When a neutral Rb atom interacting with a neutral Bi atom in vacuum (lowest electronic state found, relative to the separated-atom limit) is calculated with scalar-relativistic PBE0 (remark: not checked against measurements), the energy relative to the separated atoms at R = 0.35 Å is 10434.6 eV, the energy relative to the separated atoms at R = 0.4 Å is 7206.3 eV, the energy relative to the separated atoms at R = 0.45 Å is 5066.9 eV, the energy relative to the separated atoms at R = 0.5 Å is 3624.6 eV, the energy relative to the separated atoms at R = 0.6 Å is 1994.4 eV and the energy relative to the separated atoms at R = 0.7 Å is 1180.3 eV.
We ran rev-vdW-DF2//r2SCAN+rVV10 on HfCl4 on the 2×1 reconstructed Si(100) surface terminated by one F per dimer atom (molecular adsorption, coverage 0.85 nm⁻²) (remark: not checked against measurements; at best metastable, as a reacted form is lower in r2SCAN+rVV10) and found that its energy of adsorption, negative when adsorption is favorable is -0.44 eV.
When gaseous PdCp (name: (cyclopentadienyl)palladium) is calculated with ωB97X-D3(BJ) (remark: a structure keeps a stray imaginary mode), the Hirshfeld charge q(Pd) is 0.45 e, the Hirshfeld charge on the Cp ligand is -0.45 e, the Pd Hirshfeld spin population is 0.63 and the Hirshfeld spin population ρs(Cp) is 0.37.
When B–N bond scission of BN* to B* + N* over Ru(0001) is calculated with r2SCAN+rVV10//rev-vdW-DF2 (remark: the same calculation in rev-vdW-DF2 missed its lab check), the intrinsic activation energy of the surface step, from the adsorbed reactant is 1.06 eV.